First-principles data

amorphous Ga-Zn oxide (Ga:Zn = 2:1), O atom (bonded to 1 Ga and 2 Zn at 1.80 to 1.97 Å), defect-free, quenched sample 3 / HSE06 on r2SCAN geometries (remark: such values missed their lab check; a learned potential made the glass) / electric quadrupole coupling constant C_Q of the O-17 nucleus: 5.89 MHz
amorphous Ga-Zn oxide (Ga:Zn = 5:1), O atom (bonded to 3 Ga; 2.80 Å from the defect) at an O vacancy holding one H (charge -1; as H on metal; the missing O was bonded to 3 Ga; nearest metals Ga at 1.8 Å, Ga at 1.8 Å, Ga at 2.5 Å, Ga at 3.4 Å and Ga at 3.7 Å) / r2SCAN (remark: such values missed their lab check; a learned potential made the glass; metals trap two of the electrons) / electric quadrupole coupling constant C_Q of the O-17 nucleus: 4.79 MHz / quadrupolar asymmetry: 0.44
amorphous In-Ga-O with In:Ga = 2:1, O atom (bonded to 2 In and 2 Ga at 1.90 to 2.28 Å), defect-free, melt-quenched sample 8 / r2SCAN (remark: such values missed their lab check; a learned potential made the glass) / electric quadrupole coupling constant C_Q of the O-17 nucleus: -3.61 MHz / quadrupolar asymmetry: 0.07
amorphous Ga-Zn-O with Ga:Zn = 1:2, O atom (bonded to 1 Ga and 2 Zn; 3.45 Å from the defect) at interstitial H (charge -1; as H on metal; nearest metals Zn at 1.6 Å, Zn at 1.7 Å, Zn at 2.0 Å, Zn at 2.7 Å and Zn at 3.4 Å) / r2SCAN (remark: such values missed their lab check; a learned potential made the glass; usually not the lowest form at this charge) / electric quadrupole coupling constant C_Q of the O-17 nucleus: 4.52 MHz / quadrupolar asymmetry: 0.70
amorphous In-Ga-Zn-O (In:Ga:Zn = 1:2:1), O atom (bonded to 1 In, 1 Ga and 1 Zn at 1.82 to 2.11 Å), defect-free, melt-quenched sample 8 / r2SCAN (remark: such values missed their lab check; a learned potential made the glass) / electric quadrupole coupling constant C_Q of the O-17 nucleus: 4.28 MHz / quadrupolar asymmetry: 0.78
amorphous In-Ga-Zn oxide (In:Ga:Zn = 1:4:1), O atom (bonded to 2 Ga and 1 Zn; 2.48 Å from the defect) at an O vacancy holding two H (charge 0; as two H on metals; the missing O was bonded to 2 Ga and 1 Zn; nearest metals Ga at 1.8 Å, Ga at 2.4 Å, Zn at 2.6 Å, Ga at 3.0 Å and Ga at 3.6 Å) / HSE06 on r2SCAN geometries (remark: such values missed their lab check; a learned potential made the glass; includes a lasting rearrangement of the glass) / electric quadrupole coupling constant C_Q of the O-17 nucleus: 4.17 MHz
amorphous In-Zn oxide (In:Zn = 5:1), O atom (bonded to 3 In; 3.85 Å from the defect) at interstitial H (charge +1; as a hydroxyl; nearest metals Zn at 2.5 Å, In at 2.6 Å, In at 2.7 Å, In at 2.9 Å and In at 3.1 Å) / HSE06 on r2SCAN geometries (remark: such values missed their lab check; a learned potential made the glass) / electric quadrupole coupling constant C_Q of the O-17 nucleus: 2.51 MHz
amorphous In-Ga-Zn-O (In:Ga:Zn = 2:3:1), O atom (bonded to 1 In and 2 Ga; 3.58 Å from the defect) at interstitial H (charge +1; as a hydroxyl; nearest metals Ga at 2.4 Å, Ga at 2.7 Å, Ga at 2.7 Å, Ga at 3.4 Å and In at 3.5 Å) / r2SCAN (remark: such values missed their lab check; a learned potential made the glass) / electric quadrupole coupling constant C_Q of the O-17 nucleus: 5.09 MHz / quadrupolar asymmetry: 0.54
amorphous In-Ga-O with In:Ga = 1:2, O atom (bonded to 2 In and 2 Ga; 3.44 Å from the defect) at interstitial H (charge -1; as a hydroxyl; nearest metals Ga at 2.4 Å, In at 2.7 Å, Ga at 2.8 Å, Ga at 3.1 Å and Ga at 3.2 Å) / LAK on r2SCAN geometries (remark: such values missed their lab check; a learned potential made the glass; metals trap two of the electrons, and in HSE06 such forms are almost never as stable as charge +1; includes a lasting rearrangement of the glass) / electric quadrupole coupling constant C_Q of the O-17 nucleus: -1.73 MHz
amorphous Ga-Zn-O with Ga:Zn = 1:1, O atom (bonded to 3 Ga and 1 Zn; to 2 Ga and 1 Zn without the defect; 3.81 Å from the defect) at interstitial H (charge -1; as a hydroxyl; nearest metals Zn at 2.6 Å, Ga at 2.6 Å, Zn at 2.7 Å, Zn at 2.8 Å and Ga at 2.9 Å) / HSE06 on r2SCAN geometries (remark: such values missed their lab check; a learned potential made the glass; metals trap two of the electrons) / electric quadrupole coupling constant C_Q of the O-17 nucleus: 1.59 MHz
amorphous In-Ga-Zn oxide (In:Ga:Zn = 1:3:6), O atom (bonded to 2 Ga and 1 Zn at 1.87 to 1.97 Å), defect-free, quenched sample 7 / r2SCAN (remark: such values missed their lab check; a learned potential made the glass; the sign means little, as η is near 1) / electric quadrupole coupling constant C_Q of the O-17 nucleus: 3.93 MHz / quadrupolar asymmetry: 0.91
amorphous In-Zn-O with In:Zn = 1:2, O atom (bonded to 2 In and 2 Zn; 2.90 Å from the defect) at an O vacancy holding one H (charge -1; as H on metal; the missing O was bonded to 4 Zn; nearest metals Zn at 1.6 Å, Zn at 1.6 Å, Zn at 1.8 Å, Zn at 2.1 Å and Zn at 3.3 Å) / r2SCAN (remark: such values missed their lab check; a learned potential made the glass; it may ionize in a larger cell; metals trap two of the electrons, and in HSE06 such forms are almost never as stable as charge +1) / electric quadrupole coupling constant C_Q of the O-17 nucleus: -1.66 MHz / quadrupolar asymmetry: 0.72
low-density a-InGaZnO4 model with ρ = 5.24 g·cm⁻³, O atom (bonded to 2 In and 2 Ga; 3.74 Å from the defect) at an O vacancy with one H 2.4 Å away (charge -1; as H on metal; the missing O was bonded to 1 Ga and 2 Zn; the metals nearest to the vacant site are Zn at 1.5 Å, Ga at 1.6 Å, Zn at 1.6 Å, Zn at 3.5 Å and Ga at 3.6 Å) / HSE06 on r2SCAN geometries (remark: such values missed their lab check; a learned potential made the glass; metals trap two of the electrons, and in HSE06 such forms are almost never as stable as charge +1) / electric quadrupole coupling constant C_Q of the O-17 nucleus: -2.38 MHz
amorphous In-Ga-Zn-O (In:Ga:Zn = 3:2:1), O atom (bonded to 2 In and 2 Ga; 2.82 Å from the defect) at an O vacancy with one H 3.5 Å away (charge -1; as H on metal; the missing O was bonded to 1 Ga and 3 Zn; the metals nearest to the vacant site are Zn at 1.5 Å, Ga at 1.7 Å, Zn at 2.0 Å, In at 3.3 Å and Ga at 3.5 Å) / r2SCAN (remark: such values missed their lab check; a learned potential made the glass; metals trap two of the electrons, and in HSE06 such forms are almost never as stable as charge +1) / electric quadrupole coupling constant C_Q of the O-17 nucleus: 2.59 MHz / quadrupolar asymmetry: 0.40
amorphous In-Ga-O with In:Ga = 1:1, O atom (bonded to 3 In at 2.06 to 2.12 Å), defect-free, melt-quenched sample 5 / r2SCAN (remark: such values missed their lab check; a learned potential made the glass) / electric quadrupole coupling constant C_Q of the O-17 nucleus: 5.51 MHz / quadrupolar asymmetry: 0.29
amorphous In-Ga-O with In:Ga = 1:5, O atom (bonded to 1 In and 2 Ga; 1.75 Å from the defect) at an O vacancy (charge +2; the missing O was bonded to 3 Ga; nearest metals Ga at 1.6 Å, Ga at 2.4 Å, Ga at 3.1 Å, In at 3.3 Å and Ga at 3.6 Å) / r2SCAN (remark: such values missed their lab check; a learned potential made the glass; includes a lasting rearrangement of the glass) / electric quadrupole coupling constant C_Q of the O-17 nucleus: 5.34 MHz / quadrupolar asymmetry: 0.60
amorphous In-Zn-O with In:Zn = 2:1, O atom (bonded to 3 In and 1 Zn; 3.25 Å from the defect) at interstitial H (charge -1; as a hydroxyl; nearest metals Zn at 2.3 Å, Zn at 2.4 Å, Zn at 2.7 Å, In at 2.7 Å and In at 3.0 Å) / r2SCAN (remark: such values missed their lab check; a learned potential made the glass; it may ionize in a larger cell; metals trap two of the electrons, and in HSE06 such forms are almost never as stable as charge +1; the sign means little, as η is near 1) / electric quadrupole coupling constant C_Q of the O-17 nucleus: 1.92 MHz / quadrupolar asymmetry: 0.97
amorphous In-Ga-Zn-O (In:Ga:Zn = 2:1:3), O atom (bonded to 1 In and 3 Zn at 1.88 to 2.17 Å), defect-free, melt-quenched sample 4 / HSE06 on r2SCAN geometries (remark: such values missed their lab check; a learned potential made the glass) / electric quadrupole coupling constant C_Q of the O-17 nucleus: -2.13 MHz
amorphous In-Ga-O with In:Ga = 3:1, O atom (bonded to 3 In and 1 Ga; 2.69 Å from the defect) at an O vacancy holding one H (charge -1; as H on metal; the missing O was bonded to 2 In and 2 Ga; nearest metals Ga at 1.8 Å, In at 2.3 Å, In at 2.6 Å, Ga at 3.4 Å and Ga at 3.5 Å) / r2SCAN (remark: such values missed their lab check; a learned potential made the glass; the structure isn't a minimum in HSE06; it may ionize in a larger cell; metals trap two of the electrons, and in HSE06 such forms are almost never as stable as charge +1; includes a lasting rearrangement of the glass) / electric quadrupole coupling constant C_Q of the O-17 nucleus: -4.24 MHz / quadrupolar asymmetry: 0.33
In2O3 with an amorphous structure, O atom (bonded to 4 In; 3.45 Å from the defect) at an O vacancy (charge 0; the missing O was bonded to 4 In; nearest metals In at 1.7 Å, In at 2.0 Å, In at 2.3 Å, In at 2.7 Å and In at 3.4 Å) / r2SCAN (remark: such values missed their lab check; a learned potential made the glass; the sign means little, as η is near 1) / electric quadrupole coupling constant C_Q of the O-17 nucleus: 1.36 MHz / quadrupolar asymmetry: 0.96